Simulation summary

## WCo3 (space group P-6m2, hexagonal)
PBEsol results
density of electronic states g(E) within roughly 0.2 eV on either side of the Fermi level: 1.135 states/eV per atom
average vF: 2.771 10⁵ m/s
spin polarization near the Fermi level: -21.10 %
maximum atom-resolved spin moment: 1.673 μ_B

## Li3SbS4 (lithium thioantimonate) (space group I4/mmm, tetragonal)
EV93 results
remark: doubtful: the average over energy may be far from the value at the Fermi level itself, and can even change the other way
density of electronic states g(E) within roughly 0.2 eV on either side of the Fermi level: 0.480 states/eV per atom

## CaLuSi2 (space group Amm2, orthorhombic)
PBEsol results
density of electronic states g(E) within roughly 0.2 eV on either side of the Fermi level: 0.504 states/eV per atom
average vF: 4.111 10⁵ m/s
Hill shear modulus: 55.80 GPa
VRH Young's modulus: 135.1 GPa
νH: 0.211
polycrystalline longitudinal sound velocity: 5.316 km s⁻¹

## PdAu2Sn4 (space group R-3m)
PBEsol results
density of electronic states g(E) within roughly 0.2 eV on either side of the Fermi level: 0.420 states/eV per atom

## Mn6IrCo (space group P4/mmm)
PBEsol results
density of electronic states g(E) within roughly 0.2 eV on either side of the Fermi level: 1.355 states/eV per atom

## CdMnSi (space group P4/nmm)
MS2 results
remark: not the ground state
density of electronic states g(E) within roughly 0.2 eV on either side of the Fermi level: 0.609 states/eV per atom
spin polarization near the Fermi level: -6.35 %
maximum atom-resolved spin moment: 2.704 μ_B

## CeCoNiAs2 (space group P4/nmm, tetragonal), [110] axis strained uniaxially by -3.6%
r2SCAN results
density of electronic states g(E) within roughly 0.2 eV on either side of the Fermi level: 0.667 states/eV per atom
strain energy: 9.651 meV/atom
tension-positive uniaxial stress: -5.322 GPa

## PtSnMoTe6 (space group P3m1, trigonal)
HSE06 results
density of electronic states g(E) within roughly 0.2 eV on either side of the Fermi level: 0.181 states/eV per atom

## Sr2MoRhO6 (space group R-3, rhombohedral)
mBEEF results
density of electronic states g(E) within roughly 0.2 eV on either side of the Fermi level: 0.398 states/eV per atom

## Co2GaGe (space group Fm-3m, cubic)
HSE06 results
density of electronic states g(E) within roughly 0.2 eV on either side of the Fermi level: 0.247 states/eV per atom
spin polarization near the Fermi level: -11.62 %
maximum atom-resolved spin moment: 1.059 μ_B

## CuPdSn6 (space group R-3, rhombohedral), same cell size and shape as CuAuSn6
SG4 results
density of electronic states g(E) within roughly 0.2 eV on either side of the Fermi level: 0.467 states/eV per atom

## Y2ScInN (space group P4/mmm, tetragonal)
WC results
density of electronic states g(E) within roughly 0.2 eV on either side of the Fermi level: 0.439 states/eV per atom

## FeW3 (space group Fm-3m, cubic)
AM05 results
density of electronic states g(E) within roughly 0.2 eV on either side of the Fermi level: 0.630 states/eV per atom
average vF: 3.091 10⁵ m/s
spin polarization near the Fermi level: 21.59 %
maximum atom-resolved spin moment: 1.956 μ_B

## Sr2Pt3Sb4 (space group P-4m2, tetragonal)
LDA results
density of electronic states g(E) within roughly 0.2 eV on either side of the Fermi level: 0.435 states/eV per atom

## MoTa2Nb4 (space group C2/m, monoclinic)
PBEsol results
density of electronic states g(E) within roughly 0.2 eV on either side of the Fermi level: 1.130 states/eV per atom

## Nb3MoRu2 (space group P4/mmm, tetragonal), (001)-plane biaxial strain: -2%
revTPSS results
density of electronic states g(E) within roughly 0.2 eV on either side of the Fermi level: 0.798 states/eV per atom